| Formula | Space group | System | Method | Calculated energy separation between the highest filled and lowest empty states [eV] |
|---|---|---|---|---|
| pilsenite (Bi4Te3) | R-3m | neutral vacancy on the Te sublattice (V_{Te}) (3-fold site), 28-atom supercell | PBE+D3(BJ) | 0.123 |